Calculated properties

Within LAK on r2SCAN geometries, an In atom (bonded to 5 O; to 6 O without the defect; 3.87 Å from the defect) at an O vacancy (charge 0; the missing O was bonded to 3 In; nearest metals In at 1.7 Å, In at 2.0 Å, In at 2.6 Å, Zn at 3.3 Å and In at 3.6 Å) in amorphous In-Ga-Zn oxide (In:Ga:Zn = 3:1:1) (remark: such values missed their lab check, which had only other elements; a learned potential made the glass) is found to have a ¹¹⁵In quadrupolar coupling constant C_Q of -346 MHz.

Within r2SCAN with semicore states, an In atom (bonded to 6 O at 2.10 to 2.37 Å) in amorphous indium gallium zinc oxide with an atomic ratio of In:Ga:Zn = 2:1:1 (defect-free, quenched sample 5) (remark: such values missed their lab check, which had only other elements; a learned potential made the glass) is found to have a ¹¹⁵In quadrupolar coupling constant C_Q of -232 MHz.

Within LAK on r2SCAN geometries, an In atom (bonded to 6 O; 2.62 Å from the defect) at interstitial H (charge +1; as a hydroxyl; nearest metals In at 2.6 Å, In at 2.6 Å, In at 2.8 Å, In at 2.8 Å and In at 3.5 Å) in In$_{2}$O$_{3}$ in the amorphous state (remark: such values missed their lab check, which had only other elements; a learned potential made the glass; the sign means little, as η is near 1) is found to have a ¹¹⁵In quadrupolar coupling constant C_Q of 126 MHz.

Within LAK on r2SCAN geometries, an In atom (bonded to 6 O at 2.13 to 2.32 Å) (the higher in coupling of 2 such) in non-crystalline In-Zn oxide of metal composition In:Zn = 5:1 (defect-free, quenched sample 1) (remark: such values missed their lab check, which had only other elements; a learned potential made the glass) is found to have a ¹¹⁵In quadrupolar coupling constant C_Q of -148 MHz.

Within HSE06 on r2SCAN geometries, an In atom (bonded to 5 O; 3.56 Å from the defect) at an O vacancy holding two H (charge +2; as one H on metal and a hydroxyl; the missing O was bonded to 1 In and 3 Zn; nearest metals Zn at 1.7 Å, Zn at 2.2 Å, Zn at 2.2 Å, In at 2.5 Å and Zn at 3.0 Å) in amorphous indium gallium zinc oxide with an atomic ratio of In:Ga:Zn = 2:1:3 (remark: such values missed their lab check, which had only other elements; a learned potential made the glass) is found to have a ¹¹⁵In quadrupolar coupling constant C_Q of 191 MHz.

An In atom (bonded to 6 O at 2.09 to 2.23 Å) in amorphous indium gallium zinc oxide with an atomic ratio of In:Ga:Zn = 5:1:3 (defect-free, quenched sample 3) was studied in LAK on r2SCAN geometries (remark: such values missed their lab check, which had only other elements; a learned potential made the glass), where its ¹¹⁵In quadrupolar coupling constant C_Q equals 149 MHz.

An In atom (bonded to 5 O and 1 H; to 6 O without the defect; 2.21 Å from the defect) at an O vacancy holding two H (charge 0; as two H on metals; the missing O was bonded to 2 In and 1 Ga; nearest metals Ga at 1.9 Å, In at 2.1 Å, In at 2.2 Å, Ga at 3.6 Å and In at 3.7 Å) in amorphous In-Ga oxide (In:Ga = 1:1) was studied in DFT (r2SCAN) (remark: such values missed their lab check, which had only other elements; a learned potential made the glass), where its ¹¹⁵In quadrupolar coupling constant C_Q equals 115 MHz and its EFG asymmetry parameter η equals 0.63.

Within LAK on r2SCAN geometries, an In atom (bonded to 5 O at 2.06 to 2.25 Å) in amorphous InGaZnO4 of low density (5.53 g/cm³) (defect-free, quenched sample 7) (remark: such values missed their lab check, which had only other elements; a learned potential made the glass) is found to have a ¹¹⁵In quadrupolar coupling constant C_Q of 136 MHz.

An In atom (bonded to 5 O; 3.37 Å from the defect) at interstitial H (charge -1; as H on metal; nearest metals In at 1.8 Å, In at 2.0 Å, In at 2.9 Å, In at 3.0 Å and Ga at 3.0 Å) in amorphous In-Ga-Zn oxide (In:Ga:Zn = 4:1:1) was studied in HSE06 on r2SCAN geometries (remark: such values missed their lab check, which had only other elements; a learned potential made the glass; usually not the lowest form at this charge), where its ¹¹⁵In quadrupolar coupling constant C_Q equals -132 MHz.

Within HSE06 on r2SCAN geometries, an In atom (with a share of the trapped electrons; neighbours O at 2.07, 2.21, 2.31 and 2.37 Å; nearest metal In at 2.75 Å; 5.71 Å from the defect) at interstitial H (charge -1; as a hydroxyl; nearest metals In at 2.6 Å, In at 2.7 Å, In at 3.0 Å, Zn at 3.0 Å and In at 3.2 Å) in amorphous indium gallium zinc oxide with an atomic ratio of In:Ga:Zn = 4:2:3 (remark: such values missed their lab check, which had only other elements; a learned potential made the glass; metals trap two of the electrons, and in HSE06 such forms are almost never as stable as charge +1) is found to have a ¹¹⁵In quadrupolar coupling constant C_Q of -346 MHz and an EFG asymmetry parameter η of 0.28.

Within LAK on r2SCAN geometries, an In atom (bonded to 6 O; 3.82 Å from the defect) at an O vacancy holding two H (charge 0; as two H on metals; the missing O was bonded to 2 In and 2 Zn; nearest metals In at 2.1 Å, Zn at 2.2 Å, Zn at 2.3 Å, In at 2.3 Å and Zn at 3.3 Å) in amorphous In-Zn oxide (In:Zn = 2:1) (remark: such values missed their lab check, which had only other elements; a learned potential made the glass; the sign means little, as η is near 1) is found to have a ¹¹⁵In quadrupolar coupling constant C_Q of -194 MHz.

Within HSE06 on r2SCAN geometries, an In atom (bonded to 5 O at 2.08 to 2.23 Å) (the lower in coupling of 2 such) in amorphous indium gallium zinc oxide with an atomic ratio of In:Ga:Zn = 3:1:2 (defect-free, quenched sample 1) (remark: such values missed their lab check, which had only other elements; a learned potential made the glass) is found to have a ¹¹⁵In quadrupolar coupling constant C_Q of -138 MHz.

Within LAK on r2SCAN geometries, an In atom (bonded to 5 O; 3.74 Å from the defect) at an O vacancy (charge +2; the missing O was bonded to 1 In, 1 Ga and 1 Zn; nearest metals Zn at 2.3 Å, Ga at 2.7 Å, In at 3.0 Å, In at 3.1 Å and Ga at 3.4 Å) in amorphous indium gallium zinc oxide with an atomic ratio of In:Ga:Zn = 2:1:2 (remark: such values missed their lab check, which had only other elements; a learned potential made the glass) is found to have a ¹¹⁵In quadrupolar coupling constant C_Q of 266 MHz.

An In atom (bonded to 5 O; 2.59 Å from the defect) at interstitial H (charge +1; as a hydroxyl; nearest metals In at 2.6 Å, In at 2.6 Å, Ga at 2.8 Å, In at 2.8 Å and In at 3.2 Å) in non-crystalline In-Ga oxide of metal composition In:Ga = 3:1 was studied in DFT (r2SCAN) (remark: such values missed their lab check, which had only other elements; a learned potential made the glass; includes a lasting rearrangement of the glass), where its ¹¹⁵In quadrupolar coupling constant C_Q equals -113 MHz and its EFG asymmetry parameter η equals 0.32.

An In atom (bonded to 4 O and 1 H; to 5 O without the defect; 1.99 Å from the defect) at an O vacancy holding one H (charge +1; as H on metal; the missing O was bonded to 3 In and 1 Zn; nearest metals In at 2.1 Å, In at 2.2 Å, Zn at 2.4 Å, In at 2.8 Å and In at 3.4 Å) in amorphous In-Ga-Zn oxide (In:Ga:Zn = 10:1:1) was studied in DFT (r2SCAN) (remark: such values missed their lab check, which had only other elements; a learned potential made the glass), where its ¹¹⁵In quadrupolar coupling constant C_Q equals 158 MHz and its EFG asymmetry parameter η equals 0.33.

Within HSE06 on r2SCAN geometries, an In atom (bonded to 5 O at 2.07 to 2.18 Å) in non-crystalline In-Zn oxide of metal composition In:Zn = 1:1 (defect-free, quenched sample 1) (remark: such values missed their lab check, which had only other elements; a learned potential made the glass) is found to have a ¹¹⁵In quadrupolar coupling constant C_Q of 96 MHz.

Within DFT (r2SCAN), an In atom (bonded to 6 O; to 5 O without the defect; 2.41 Å from the defect) at interstitial H (charge +1; as a hydroxyl; nearest metals In at 2.4 Å, In at 2.6 Å, Ga at 2.7 Å, In at 3.1 Å and In at 3.3 Å) in amorphous indium gallium zinc oxide with an atomic ratio of In:Ga:Zn = 2:2:1 (remark: such values missed their lab check, which had only other elements; a learned potential made the glass; includes a lasting rearrangement of the glass) is found to have a ¹¹⁵In quadrupolar coupling constant C_Q of -123 MHz and an EFG asymmetry parameter η of 0.82.

An In atom (bonded to 6 O at 2.08 to 2.28 Å) in amorphous indium gallium zinc oxide with an atomic ratio of In:Ga:Zn = 1:3:2 (defect-free, quenched sample 4) was studied in HSE06 on r2SCAN geometries (remark: such values missed their lab check, which had only other elements; a learned potential made the glass), where its ¹¹⁵In quadrupolar coupling constant C_Q equals -233 MHz.

Within HSE06 on r2SCAN geometries, an In atom (with a share of the trapped electrons; neighbours O at 2.08, 2.26, 2.32 and 2.40 Å; nearest metal Zn at 2.64 Å; 3.47 Å from the defect) at interstitial H (charge -1; as a hydroxyl; nearest metals Zn at 2.3 Å, Zn at 2.4 Å, In at 2.5 Å, Ga at 2.6 Å and Ga at 2.8 Å) in amorphous In-Ga-Zn oxide (In:Ga:Zn = 1:1:2) (remark: such values missed their lab check, which had only other elements; a learned potential made the glass; it may ionize in a larger cell; metals trap two of the electrons, and in HSE06 such forms are almost never as stable as charge +1) is found to have a ¹¹⁵In quadrupolar coupling constant C_Q of -435 MHz and an EFG asymmetry parameter η of 0.49.

Within DFT (r2SCAN), an In atom (bonded to 6 O; 3.75 Å from the defect) at interstitial H (charge +1; as a hydroxyl; nearest metals Ga at 2.4 Å, Zn at 2.8 Å, In at 2.8 Å, In at 3.4 Å and In at 3.5 Å) in amorphous indium gallium zinc oxide with an atomic ratio of In:Ga:Zn = 2:3:1 (remark: such values missed their lab check, which had only other elements; a learned potential made the glass) is found to have a ¹¹⁵In quadrupolar coupling constant C_Q of -308 MHz and an EFG asymmetry parameter η of 0.20.

An In atom (bonded to 6 O; 2.50 Å from the defect) at interstitial H (charge -1; as a hydroxyl; nearest metals Ga at 2.5 Å, In at 2.5 Å, Ga at 2.5 Å, Ga at 2.8 Å and In at 2.9 Å) in non-crystalline In-Ga oxide of metal composition In:Ga = 1:5 was studied in LAK on r2SCAN geometries (remark: such values missed their lab check, which had only other elements; a learned potential made the glass; metals trap two of the electrons, and in HSE06 such forms are almost never as stable as charge +1), where its ¹¹⁵In quadrupolar coupling constant C_Q equals -403 MHz.